## Zn2Te3O8 (space group C2/c, No. 15), native Te interstitial (Te_i)
r2SCAN with HSE06 band edges results
remark: further charges may be stable
unpaired-spin count for q = +4: 0.00
unpaired-spin count for q = +2: 0.00
unpaired-spin count for q = 0: 0.00
unpaired-spin count for q = -1: 1
unpaired-spin count for q = -2: 0.00

## Rh2HgSe4 (space group Fd-3m, No. 227), N incorporated on the Se sublattice (N_Se), at the allowed chemical potentials that minimize its formation energy
r2SCAN with HSE06 band edges results
formation energy for EF in the middle of the band gap: 3.85 eV

## Sc2O5Se (1 0 0) (space group P21/c, No. 14), top layer O, then Se
r2SCAN meta-GGA results
calculated Eg,surf: 4.69 eV

## CdMgTeSe (space group R3m, No. 160), Li incorporated on the Cd sublattice (Li_Cd), at the allowed chemical potentials that minimize its formation energy
r2SCAN+rVV10 with HSE06 band edges results
E_form at the VBM (q = 0): 0.79 eV
E_form at the VBM (q = -1): 0.90 eV